First-principles data

Calculations on YScAlN3 [No. 47] with LDA (remark: doubtful: it includes the strain energy of another functional's geometry) yield a mixing enthalpy with respect to Pmmm YSc2N3 and Pmmm YAl2N3 of 16.10 meV per atom.